CaMgP2Se6 [R3] by r²SCAN+rVV10 → elastic stiffness constant C11 79.5 GPa, elastic stiffness constant C12 24.2 GPa, elastic stiffness constant C13 7.4 GPa, elastic stiffness constant C33 26.7 GPa, elastic stiffness constant C44 8.5 GPa, elastic stiffness constant C14 -0.5 GPa
YMg2Au2Ga2 [R-3m] by r²SCAN → number of 4d electrons per yttrium atom in filled states 2.2, occupied Y 4d band center relative to the Fermi level -2.37 eV, number of 5d electrons per gold atom in filled states 9.6, occupied Au 5d band center relative to the Fermi level -5.35 eV, number of 4s electrons per gallium atom in filled states 1.4, occupied Ga 4s band center relative to the Fermi level -6.63 eV
Ga2SbSe4 [P4/nnc] by r²SCAN+rVV10 → B0 27 GPa
La3NiAl3Si2 [P-62m] by r²SCAN → main component Vzz of the EFG tensor at La 5.74 ×10²¹ V/m², ηQ(La) 0.47, size of the La NMR quadrupolar coupling CQ 28.6 MHz, highest La NQR frequency 5.98 MHz, main component Vzz of the EFG tensor at Ni 3.24 ×10²¹ V/m², ηQ(Ni) 0.11
Pt3Zn2Ga [P-3m1] by r²SCAN → main component Vzz of the EFG tensor at Zn -0.20 ×10²¹ V/m², ηQ(Zn) 0.00, size of the Zn NMR quadrupolar coupling CQ 0.601 MHz, highest Zn NQR frequency 0.180 MHz, main component Vzz of the EFG tensor at Ga 1.03 ×10²¹ V/m², ηQ(Ga) 0.00
Ca2Cu3Ga4Si [P-4m2] by r²SCAN → mean Bader atomic volume of calcium 13.7 Å³, mean Bader atomic volume of copper 17.4 Å³, mean Bader atomic volume of gallium 18.7 Å³, mean Bader atomic volume of silicon 20.4 Å³
FePt2 [Cmcm] by r²SCAN → nearest-neighbour Fe–Pt distance 2.66 Å, Pt–Pt nearest-neighbor distance 2.68 Å
ThCoGa [P-62m] by r²SCAN → number of 6d electrons per thorium atom in filled states 2.9, occupied Th 6d band center relative to the Fermi level -2.44 eV, number of 5f electrons per thorium atom in filled states 0.6, occupied Th 5f band center relative to the Fermi level -1.34 eV, number of 3d electrons per cobalt atom in filled states 7.9, occupied Co 3d band center relative to the Fermi level -1.44 eV
SrCa2Sn9 [P4/mmm] by r²SCAN (remark: metallic, and in good metals electrons carry most of the heat) → bulk-to-shear modulus ratio 1.85, longitudinal speed of sound 3.62 km s⁻¹, transverse speed of sound 2.03 km s⁻¹, mean sound speed 2.26 km s⁻¹, Debye temperature TD 223 K, glass limit of κ_lat 0.47 W/(m·K)
Pb2LuAl3O8 [Pn-3m] by r²SCAN → mean Bader atomic volume of lead 24.7 Å³, mean Bader atomic volume of lutetium 12.5 Å³, mean Bader atomic volume of aluminum 3.5 Å³, mean Bader atomic volume of oxygen 17.0 Å³
YAg2Sn3Se6 [C2/m] by r²SCAN+rVV10 → average interband dielectric loss factor ε″ over the 800–2500 nm band 6.2
MnSc2ZrS6 [R3] by r²SCAN → mean Bader atomic volume of manganese 11.8 Å³, mean Bader atomic volume of scandium 10.2 Å³, mean Bader atomic volume of zirconium 12.6 Å³, mean Bader atomic volume of sulfur 27.6 Å³
YTiMnGe2 [I-4m2] by r²SCAN → average volume per atom 19 A^3/atom
CaCu2P4 [Fddd] by r²SCAN → average QTAIM charge of Ca 1.49 e, average QTAIM charge of Cu 0.23 e, average QTAIM charge of P -0.49 e
Ca2CuBe2P3 [P6_3/mmc] by r²SCAN → size of the Cu NMR quadrupolar coupling CQ 73.4 MHz, highest Cu NQR frequency 36.7 MHz, main component Vzz of the EFG tensor at Be -0.09 ×10²¹ V/m², ηQ(Be) 0.00, size of the Be NMR quadrupolar coupling CQ 0.117 MHz, highest Be NQR frequency 0.058 MHz
CrCoRu2 [P4/mmm] by r²SCAN+SOC → magnetic anisotropy energy density 1.61 MJ/m³, magnetic anisotropy ΔE 0.26 meV per magnetic atom, spin-only saturation magnetization μ₀M_s 0.09 T
Y2Zn3In [Fmmm] by r²SCAN → main component Vzz of the EFG tensor at In 9.34 ×10²¹ V/m², ηQ(In) 0.05, size of the In NMR quadrupolar coupling CQ 174 MHz, highest In NQR frequency 29.1 MHz
Hf2Pt9Ge [P4/mmm] by r²SCAN → size of the Ge NMR quadrupolar coupling CQ 1.45 MHz, highest Ge NQR frequency 0.242 MHz
Ca3Pt2In [Immm] by r²SCAN → ΔHf -0.8 eV per atom
FePt6Ag [P4/mmm] by r²SCAN → ħω_p (intraband, unscreened) 5.77 eV, minimum principal-axis bare plasma energy ħω_p,min 5.36 eV, −ε′/ε″ (633 nm) 0.62, solar absorptance of an opaque sample 26 %, visible transmittance T_vis at a film thickness of 10 nm 15 %, width of the energy range where the principal components of Re ε differ in sign 0.00 eV
Na2MnFeF7 [Imma] by r²SCAN+U → average volume per atom 13 A^3/atom
BaMgAg2 [R3m] by r²SCAN → average volume per atom 29 A^3/atom
Ti6CoIn2 [P-62m] by r²SCAN → average QTAIM charge of Ti 0.92 e, average QTAIM charge of Co -2.41 e, average QTAIM charge of In -1.56 e
LaCu2Ga [P6_3/mmc] by r²SCAN → interband imaginary permittivity ε″ at 0.5 eV 69, interband imaginary permittivity ε″ at 0.75 eV 34, interband imaginary permittivity ε″ at 1 eV 25, interband imaginary permittivity ε″ at 1.25 eV 23, interband imaginary permittivity ε″ at 1.5 eV 23, interband imaginary permittivity ε″ at 2 eV 15
Ba2Cu2PuS5 [C2/m] by r²SCAN → size of the Cu NMR quadrupolar coupling CQ 10.6 MHz, highest Cu NQR frequency 5.47 MHz
LaRh2Al2 [P4/nmm] by r²SCAN → number of 3p electrons per aluminum atom in filled states 1.9, occupied Al 3p band center relative to the Fermi level -2.96 eV
CaMgAg2 [P4/mmm] by r²SCAN → average volume per atom 22 A^3/atom
RaTcH9 [P63/mmc] by r²SCAN → main component Vzz of the EFG tensor at Ra -6.74 ×10²¹ V/m², ηQ(Ra) 0.00, main component Vzz of the EFG tensor at Tc 1.61 ×10²¹ V/m², ηQ(Tc) 0.00, size of the Tc NMR quadrupolar coupling CQ 5.03 MHz, highest Tc NQR frequency 0.839 MHz
ZrTaSi2As2 [P4mm] by r²SCAN → mean Bader atomic volume of zirconium 13.3 Å³, mean Bader atomic volume of tantalum 14.0 Å³, mean Bader atomic volume of silicon 16.7 Å³, mean Bader atomic volume of arsenic 20.7 Å³
NbMo3Ga2C2 [P3m1] by r²SCAN → B0 198 GPa
KBe2AsH2 [Cmcm] by r²SCAN → hole effective mass along [100] 0.49 m0, mh* along c 1.6 m0, m*h,b 1.8 m0
Na2CaCoO4 [I-4] by r²SCAN+U → mean Bader atomic volume of sodium 8.2 Å³, mean Bader atomic volume of calcium 12.2 Å³, mean Bader atomic volume of cobalt 10.4 Å³, mean Bader atomic volume of oxygen 15.6 Å³